When GeBi2Te4 in I-4m2, #119 is calculated with SCAN (remark: doubtful: it includes the strain energy of another functional's geometry), the formation energy is 0.00 eV/atom. When GeBi2Te4 (R-3m) is measured, the formation enthalpy is -149.8 kJ/mol (298 K, EMF).
When Co2AgTi in P-6m2, #187 is calculated with optB88-vdW, the net magnetic moment is 0.22 μB/atom.
We ran GGA-PBEsol on a sheet of Bi2InSbS6 (remark: doubtful) and found that its electron affinity is 5.21 eV.
We ran GGA-PBEsol on LuGe2TaO6 in P4/mmm (on the lattice of TiGe2TaO6) and found that its mean distance to the nearest neighbour is 2.064 Å and its mean distance from the Lu site to its 6 nearest neighbours is 1.989 Å.
We ran PET-OMAD-S (machine-learned potential) on TiTaNbN3 in P3m1, #156 and found that its elastic constant C44 is 187.6 GPa.
We ran GGA-PBEsol on Ta2MoCo9 in R3m and found that its volume is 11.4 Å³/atom.
When R-Nb2O5 in C2/m, #12 (-1% uniaxial deformation along [100]) is calculated with GGA-PBEsol, the mean electron effective mass is 0.62 m_e. When unstrained Nb2O5 (phase not stated) is measured, the electron mass is 3 m_e (density-of-states).
We ran GGA-PBE on YTaO4 in P2_1/c, #14 and found that its mean electron effective mass is 1.42 m_e.
We ran MACE-MPA-0 (machine-learned potential) on FeCoNi in Amm2 and found that its lowest optical phonon at the zone centre (negative if imaginary) is 92.67 cm⁻¹.
We ran SCAN on CsCl-type RhMg (remark: doubtful) and found that its density of states within about 0.2 eV of the Fermi level is 0.499 states/eV per atom.
When In4B4As3Sb5 in Pmm2 (+1.5% uniaxial strain along [100]) is calculated with optB88-vdW, the computed band gap is 0.00 eV.
We ran GGA-PBE on Au2CuSn3 in P6_3/mcm, #193 ((0001) in-plane biaxial strain of +3%, no out-of-plane cell relaxation) and found that its density of states within about 0.4 eV of the Fermi level is 0.404 states/eV per atom, its energy relative to the unstrained cell is 19.56 meV/atom and its mean in-plane stress, positive in tension is 4.046 GPa.